DFT results

crystal, case, method, remark, result
amorphous Al2O3 with 7.2 F per nm², "surface F atom (bonded to 2 Al; 0.2 Å above the adsorbate-free surface's top heavy atom) beside intact adsorbed SiF4, coverage 0.90 per nm²", r2SCAN on r2SCAN+rVV10 geometries, "one small patch, and a learned potential made the glass; the surface is metastable, as it has a lower form; at best metastable, as a reacted form is lower; a bond of the surface opens", "Bader charge of F (ground state) -0.87 e; Bader charge of F (with the core hole, counting its charge) -0.03 e"
sinoite (Si₂N₂O), "complex of a substitutional carbon impurity at the nitrogen site and a nitrogen vacancy, charge +3, spin 1/2, about C1 symmetry, nucleus: Si with 1 O at 1.61 Å, 2 N at 1.71 to 1.72 Å and 1 C at 1.81 Å, 1.81 Å from the atom with the most spin", DD-PBE0 on HSE06 geometries, -, net spin on the atom (in its Voronoi cell) 0.009 electrons
amorphous indium gallium zinc oxide with an atomic ratio of In:Ga:Zn = 2:1:1, "Ga atom (bonded to 5 O; 3.13 Å from the defect) at interstitial H (charge -1; as a hydroxyl; nearest metals Ga at 2.4 Å, Ga at 2.7 Å, In at 2.7 Å, Ga at 2.8 Å and Ga at 3.1 Å)", HSE06 on r2SCAN geometries, "such values missed their lab check; a learned potential made the glass; the structure isn't a minimum in HSE06; it may ionize in a larger cell; metals trap two of the electrons, and in HSE06 such forms are almost never as stable as charge +1; the sign means little, as η is near 1", quadrupole coupling C_Q of ⁷¹Ga -13.4 MHz
clean Si(100)-p(2×2) buckled-dimer surface after addition of 6.8 HCl per nm², "recoil ejection of SiCl3 from the surface, SiCl₃ with 1 Si-Si bond to the surface given a translational kick straight out along the normal, its Si starting 1.03 Å under the highest atom, in a 1.18 nm² cell at 0 K", r2SCAN molecular dynamics, this method missed its lab check on differences between elements' cohesive energies; the threshold for a recoil of one of its atoms alone could be quite different, threshold recoil energy 4.29 eV; ratio of the threshold recoil energy to the frozen-atom removal energy 1.48